Computed values

Compound  Symmetry  Case  Functional  Remark  Result
orthorhombic PtSi  Pnma  -  r2SCAN+SOC  -  D(E) averaged from about 0.4 eV below to about 0.4 eV above E_F 0.235 states/eV per atom
triclinic Sc6As3PS2  P-1  Se-on-S substitution, 1 in 6  HSE06 hybrid DFT  -  D(E) averaged from about 0.4 eV below to about 0.4 eV above E_F 0.248 states/eV per atom
tetragonal intermetallic La2AgAu3Sn4  P-4m2  -  r2SCAN+SOC  -  D(E) averaged from about 0.4 eV below to about 0.4 eV above E_F 0.364 states/eV per atom
hexagonal tungsten molybdenum vanadium sulfide (WMo2VS8)  P-6m2  neutral S vacancy (site 4 of 4), 36-atom cell  rVV10  -  D(E) averaged from about 0.4 eV below to about 0.4 eV above E_F 0.188 states/eV per atom; degree of spin polarisation around E_F 3.44 %; net μ_spin per cell 1.266 Bohr magnetons; maximum spin magnetic moment on a single atom 0.347 Bohr magnetons
orthorhombic ordered Hf0.5Ti0.5Si2  Pmma  neutral Si-on-Ti antisite defect, 48-atom cell  r2SCAN+D3(BJ)-ATM  -  D(E) averaged from about 0.4 eV below to about 0.4 eV above E_F 0.244 states/eV per atom
IrPt11Pd8Si10  C2  -  r2SCAN meta-GGA  -  D(E) averaged from about 0.4 eV below to about 0.4 eV above E_F 0.359 states/eV per atom
HfZrCN  P3m1  -  HSE06 hybrid DFT  -  D(E) averaged from about 0.4 eV below to about 0.4 eV above E_F 0.200 states/eV per atom
rhombohedral yttrium tantalum nitride (YTaN2)  R-3m  -  HSE06 hybrid DFT  -  D(E) averaged from about 0.4 eV below to about 0.4 eV above E_F 0.275 states/eV per atom
monoclinic ordered PtS0.5Se0.75Te0.75  Pm  neutral Pt vacancy (site 2 of 4), 24-atom cell  DFT-LDA  -  D(E) averaged from about 0.4 eV below to about 0.4 eV above E_F 0.359 states/eV per atom
monoclinic In2Al4N3P3  Cm  Se-on-P substitution (next to 2 Al and 2 In), 16.7% Se  r2SCAN meta-GGA  -  D(E) averaged from about 0.4 eV below to about 0.4 eV above E_F 0.132 states/eV per atom
tetragonal vanadium boride (V3B2)  P4/mbm  Cu-on-vanadium substitution (6-fold site), 16.7% Cu  MS-PBEl  -  D(E) averaged from about 0.4 eV below to about 0.4 eV above E_F 0.584 states/eV per atom
tetragonal intermetallic Ca2Ag4ZnAl3  P-4m2  Pb-on-Ag substitution (site 3 of 3), 1 in 16  DFT-LDA  -  D(E) averaged from about 0.4 eV below to about 0.4 eV above E_F 0.481 states/eV per atom
rhombohedral intermetallic Pt5Cu3  R-3m  neutral Cu vacancy, 32-atom cell  r2SCAN meta-GGA  -  D(E) averaged from about 0.4 eV below to about 0.4 eV above E_F 0.731 states/eV per atom
KTiS2  R3m  neutral Ti vacancy, 28-atom cell  DFT (PBEsol)  -  D(E) averaged from about 0.4 eV below to about 0.4 eV above E_F 0.385 states/eV per atom
trigonal ordered HfS0.25Se1.5Te0.25  P3m1  I-on-Se substitution (site 6 of 6), 1 in 24  rVV10  -  D(E) averaged from about 0.4 eV below to about 0.4 eV above E_F 0.237 states/eV per atom
cubic copper phosphide (Cu7P)  Fm-3m  neutral H interstitial, 32-atom cell  DFT (PBEsol)  -  D(E) averaged from about 0.4 eV below to about 0.4 eV above E_F 0.291 states/eV per atom
tetragonal intermetallic Sr2Pd  I4/mmm  Li-on-Pd substitution, 1 in 9  r2SCAN meta-GGA  -  D(E) averaged from about 0.4 eV below to about 0.4 eV above E_F 0.670 states/eV per atom
rhombohedral intermetallic Mg4FeCu15In4  R3m  -  AM05  -  D(E) averaged from about 0.4 eV below to about 0.4 eV above E_F 0.478 states/eV per atom; degree of spin polarisation around E_F -13.98 %; maximum spin magnetic moment on a single atom 2.526 Bohr magnetons
rhombohedral lanthanum cobalt copper oxide (La2CoCuO6)  R-3  -  r2SCAN meta-GGA  doubtful  D(E) averaged from about 0.4 eV below to about 0.4 eV above E_F 0.166 states/eV per atom; degree of spin polarisation around E_F -36.99 %; maximum spin magnetic moment on a single atom 2.661 Bohr magnetons
cubic ytterbium arsenide (Yb4As3)  I-43d  -  MS0  -  D(E) averaged from about 0.4 eV below to about 0.4 eV above E_F 0.606 states/eV per atom
A15 Mo3Sn  Pm-3n  Ir-on-Sn substitution, 1 in 8  HISS  -  D(E) averaged from about 0.4 eV below to about 0.4 eV above E_F 0.456 states/eV per atom
tetragonal zirconium monosulfide  P4/nmm  W-on-Zr substitution, 5% W  r2SCAN meta-GGA  -  D(E) averaged from about 0.4 eV below to about 0.4 eV above E_F 0.492 states/eV per atom
IrPt2S6  C2/m  -  r2SCAN+D3(BJ)  -  D(E) averaged from about 0.4 eV below to about 0.4 eV above E_F 0.420 states/eV per atom
tetragonal intermetallic RuNiCu4Al6  P4mm  neutral Ru-on-Cu antisite defect (site 2 of 4), 48-atom cell  DFT (PBEsol)  -  D(E) averaged from about 0.4 eV below to about 0.4 eV above E_F 0.263 states/eV per atom
triclinic intermetallic Ba4PtAg2  P-1  neutral Ag-on-Pt antisite defect, 35-atom cell  MS0  -  D(E) averaged from about 0.4 eV below to about 0.4 eV above E_F 0.632 states/eV per atom
monoclinic ordered Hf2.5Zr1.5N  C2/c  neutral O interstitial, 40-atom cell  HSE06 hybrid DFT  -  D(E) averaged from about 0.4 eV below to about 0.4 eV above E_F 0.640 states/eV per atom
PuIr3B2  P6/mmm  Pd substituting for Ir, 1 in 18  optB88-vdW+SOC  -  D(E) averaged from about 0.4 eV below to about 0.4 eV above E_F 1.007 states/eV per atom; net μ_spin per cell 27.73 Bohr magnetons; maximum spin magnetic moment on a single atom 4.662 Bohr magnetons; max. abs. orbital moment on a single atom 2.320 Bohr magnetons
orthorhombic intermetallic Ba2Au4AgZn3  C222  Li-on-Zn substitution (4-fold site), 1 in 9  HSE06 hybrid DFT  -  D(E) averaged from about 0.4 eV below to about 0.4 eV above E_F 0.337 states/eV per atom
tetragonal scandium rhodium cobalt boride (ScRh2CoB)  P4/mmm  -  HSE06 hybrid DFT  -  D(E) averaged from about 0.4 eV below to about 0.4 eV above E_F 0.284 states/eV per atom; degree of spin polarisation around E_F -22.69 %; maximum spin magnetic moment on a single atom 1.860 Bohr magnetons
D03 Mg3Y  -  neutral Mg vacancy (next to 8 Mg), 32-atom cell  mBEEF  -  D(E) averaged from about 0.4 eV below to about 0.4 eV above E_F 0.472 states/eV per atom
rhombohedral zirconium zinc nitride (Zr2ZnN)  R-3m  Ti-on-Zr substitution, 1 in 14  HSE12s  -  D(E) averaged from about 0.4 eV below to about 0.4 eV above E_F 0.368 states/eV per atom
monoclinic Cu2HgSnSe2Te2  C2  In-on-Sn substitution, 25% In  r2SCAN meta-GGA  -  D(E) averaged from about 0.4 eV below to about 0.4 eV above E_F 0.293 states/eV per atom